Simulation summary

Crystal	Symmetry	Case	Method	Remark	Result	measured
kotulskite (PdTe)	P63/mmc	+0.75% biaxial strain in the (0001) plane	PBEsol	-	density of states within about 0.2 eV of the Fermi level 0.508 states/eV per atom; mean Fermi velocity 5.870 10⁵ m/s; Drude plasma energy (mean over directions) 6.045 eV; Drude plasma energy (in the basal plane) 5.539 eV; Drude plasma energy (along c) 6.947 eV; resistivity times mean free path, ρλ (mean over directions) 9.329 10⁻¹⁶ Ω m²	-
wurtzite zinc oxide	-	+2.25% uniaxial strain along [0001], other dimensions held	vdW-DF-cx	-	calculated smallest direct gap 0.685 eV	unstrained ZnO (wurtzite, P63mc): band gap 3.2 eV
AlB₃N₄	P4̄3m, no. 215	-	rev-vdW-DF2	-	calculated band gap 3.7 eV	-
ReP₂	P6₃/mmc, no. 194	-	PBEsol	doubtful: the cell is unstable against strain in DFT	elastic constant C11 187.3 GPa; elastic constant C12 223.6 GPa; elastic constant C13 86.17 GPa; elastic constant C33 285.2 GPa; elastic constant C44 56.37 GPa	-